At the PBEsol on HSE06+D3(BJ) geometries level, interstitial H (charge -1; 6.6 Å into the amorphous HfO2 from the interface; nearest its centre are H at 0.0 Å, Hf at 1.9 Å and Hf at 2.0 Å) in a stack of a-HfO$_{2}$ on monolayer WSe$_{2}$ (remark: atoms' shifts narrowly missed their lab check; one small model of the interface; includes a wider rearrangement of the stack) shows an initial-state O 1s BE shift due to the defect for the atom with the higher of 2 distinct values 2.7 Å from its center of 0.02 eV, a defect-induced initial-state Hf 4f core-level shift for one atom 2.7 Å from the defect center of -0.03 eV, a defect-induced initial-state O 1s core-level shift for one atom 2.8 Å from the defect center of -0.12 eV, a defect-induced initial-state Hf 4f core-level shift for one atom 3.2 Å from the defect center of -0.09 eV, a defect-induced initial-state Hf 4f core-level shift for one atom 3.5 Å from the defect center of -0.25 eV and a defect-induced initial-state Hf 4f core-level shift for one atom 3.6 Å from the defect center of -0.08 eV.
At the HSE06 level, a vacancy of W next to interstitial H in 2H-WS2 (space group P63/mmc) (2H polytype, at the measured lattice, charge -1, Cs symmetry) (remark: the ground state's spin is unsure) shows a d(H–S) at the defect of 1.350 angstrom.
At the RPBE on rescaled r2SCAN geometries level, a single Cl atom inserted into amorphous Ru$_{80}$P$_{20}$ (single cell, highest saddle along the lowest-barrier percolating path, neighbours Ru at 2.25, 2.27, 2.29, 2.37 Å, no ZPE) (remark: not checked against measurements; for H in metallic glasses such barriers are mostly above the measured ones; a learned potential made the glass) shows a permeation activation energy (per atom, referenced to gas-phase Cl$_{2}$) of 3.72 eV.
At the rev-vdW-DF2 level, the AlI$_{3}$* + CuI* → AlI$_{4}$* + Cu* step on the (101) facet of θ-phase CuAl$_{2}$ with Al/Cu termination (remark: further bonds break past the saddle) shows a r(Cu···I) of the scissile bond in the transition structure of 4.20 angstrom, a forming Al-I bond distance at the TS of 3.23 angstrom, a magnitude of the imaginary frequency at the transition state in the rigid-slab approximation of 34 cm^-1, a net Bader charge on the adsorbate in the activated complex of -2.24 e and a zero-point energy correction to the forward activation energy of -0.01 eV.
At the PBEsol ΔSCF on HSE06 geometries level, an O atom (bonded to 2 Si at 1.61 to 1.63 Å with an angle of 171°; 2.7 Å from the defect's centre; 1.4 Å into the amorphous SiO2 from the interface at the C face (000-1) of 4H-SiC) at a C dangling bond (backed by three Si) with added F (charge 0; 0.2 Å into the 4H-SiC from the interface at the C face (000-1) of 4H-SiC) in a stack of nitrided SiO2 on the polar faces of 4H-SiC (remark: atoms' shifts narrowly missed their lab check; one small model of the interface) shows an O 1s binding energy shift relative to the average inside the defect-free amorphous SiO$_{2}$ of -0.54 eV, an initial-state part of ΔE$_{B}$(O 1s) w.r.t. the mean E$_{B}$ of interior sites in amorphous SiO$_{2}$ with the defect absent of -0.11 eV and a core-hole relaxation contribution to the O 1s chemical shift vs. the defect-free a-SiO$_{2}$ interior average of -0.43 eV.
According to r2SCAN, Ba on Hf's site next to Ta on Hf's site in monoclinic HfO2 (space group P21/c) (net spin 1 μB at charge +2 and 0 μB at charge +1) (remark: one charge would lose its carrier to a band; such values missed their lab check) has an energy of the effective phonon mode at charge +2, 1D configuration coordinate for the +2/+1 transition of 20 meV, a Franck–Condon shift d$_{FC}$ in charge state +1, from the geometry of charge state +2 of 1.17 eV, a HR factor, q = +1, starting at the q = +2 geometry of 35, an energy of the effective phonon mode at charge +1, 1D configuration coordinate for the +2/+1 transition of 28 meV and an emission FWHM at 0 K for electron capture in charge state +2 of 0.56 eV.
At the r2SCAN with a full core hole level, an O atom (neighbours Ga at 1.86 Å (which has 4 O), Ga at 1.87 Å (5 O), Ga at 2.09 Å (5 O)) in amorphous In-Ga oxide (In:Ga = 1:5) (defect-free, quenched sample 3, 1 eV broadening, energy scale calibrated to ZnO's measured peak) (remark: such values missed their lab check; a learned potential made the glass) shows a X-ray absorption onset E$_{onset}$ at the O K edge (0.25 Mb criterion) of 532.65 eV, an O K-edge XAS centroid (528–548 eV) of 538.78 eV, a position of the 1st of 2 absorption peaks at the O K edge of 534.4 eV and an O K-edge NEXAFS peak energy (2nd peak out of 2) of 539.7 eV.
At the PBE0-D3(BJ)//ωB97X-D3(BJ) level, the gas-phase dissociative ionization e⁻ + PdCl2(tmeda) → PdCl2⁺ + tmeda + 2 e⁻ (tmeda: tetramethylethylenediamine) (remark: not checked against measurements) shows a thermochemical threshold E$_{th}$(0 K) of 13.40 eV.